TaTiMo2 (space group C2/m), on the lattice of TaWMo2; r²SCAN; e-ph coupling constant 0.810; electron mean free path λ (300 K) 4.028 nm
V3W (space group Cmcm, No. 63); GGA-PBEsol; e-ph coupling constant 0.663; electron mean free path λ (300 K) 3.713 nm
AuPd (space group Pmmn, No. 59); r²SCAN; e-ph coupling constant 0.095; electron mean free path λ (300 K) 38.65 nm
Mo2CoP (space group Amm2, No. 38), constrained to the Ta2CoP lattice; GGA-PBEsol (remark: doubtful); e-ph coupling constant 0.430; electron mean free path λ (300 K) 4.259 nm